DFT results

crystal  system  method  remark  core-level O 1s binding energy (from the vacuum level of the adsorbate-free surface, calibrated to one measured line) [eV]  core-level O 1s binding-energy shift (relative to the substrate's own line) [eV]
α-cristobalite SiO2(101) with 2.4 OSiMe3 and 2.4 OH per nm²  O atom (in a molecule with no bond to the surface; bonded to C; accepting 2 H bonds from O) of intact adsorbed acetylacetone (enol), coverage 0.61 per nm²  PBEsol ΔSCF on r2SCAN+rVV10 geometries  its lab check passed, but had no case like this; one of several forms of this termination; at best metastable, as a reacted form is lower  536.99  -0.23
hydroxylated alpha-phase Al2O3 (0001) with 15.3 × 10¹⁴ bridging OH groups per cm²  O atom (in F4HMoO; bonded to H and Mo; accepting 2 H bonds from O) of the adsorbed product of the step O-MoF5* + H2O → O-MoF4(OH)* + HF (earlier: MoF6 binds at O-H and loses F as HF), θ = 0.73 nm⁻²  HSE06 ΔSCF on r2SCAN+rVV10 geometries  its lab check passed, but had no case like this; the product may have lower forms; less sure, as electrons probably drifted into a level that the hole pulls down  536.97  2.82